{"formula": "LaSbSe", "sg": "Imm2", "xc": "r2SCAN+rVV10", "g(EF) [per eV per atom]": 0.056}
{"formula": "Y3Ni13B2", "sg": "P6/mmm", "xc": "r2SCAN", "g(EF) [per eV per atom]": 0.51}
{"formula": "FeB-type YPt", "sg": "Pnma", "xc": "r2SCAN", "g(EF) [per eV per atom]": 0.57}
{"formula": "La2Pt3AuSn4", "sg": "P-4m2", "xc": "r2SCAN", "g(EF) [per eV per atom]": 0.41}
{"formula": "Ca3Mg7Zn4", "sg": "C2/m", "xc": "r2SCAN", "g(EF) [per eV per atom]": 0.58}
{"formula": "Tl3CeSb2S6", "sg": "C2/m", "xc": "r2SCAN+rVV10", "g(EF) [per eV per atom]": 0.037}
{"formula": "KHg", "sg": "P-1", "xc": "r2SCAN", "g(EF) [per eV per atom]": 0.36}
{"formula": "ScZr12Al3", "sg": "P4/mmm", "xc": "r2SCAN", "g(EF) [per eV per atom]": 1.01}
{"formula": "Cu5Ga", "sg": "R32", "xc": "r2SCAN", "g(EF) [per eV per atom]": 0.28}
{"formula": "Cr2AlC", "sg": "R3m", "xc": "r2SCAN", "g(EF) [per eV per atom]": 0.42}
{"formula": "Ti2Pd3Ag", "sg": "P4mm", "xc": "r2SCAN", "g(EF) [per eV per atom]": 0.36}
{"formula": "TaCrPt14", "sg": "P4/mmm", "xc": "r2SCAN", "g(EF) [per eV per atom]": 0.97}
{"formula": "CaYMgAl", "sg": "P4mm", "xc": "r2SCAN", "g(EF) [per eV per atom]": 0.66}
{"formula": "TiNiRh4Zn2", "sg": "P4/mmm", "xc": "r2SCAN", "g(EF) [per eV per atom]": 0.22}
{"formula": "ZrTiIn2", "sg": "P4/mmm", "xc": "r2SCAN", "g(EF) [per eV per atom]": 0.62}
{"formula": "La2Pt3InSi4", "sg": "P-4m2", "xc": "r2SCAN", "g(EF) [per eV per atom]": 0.31}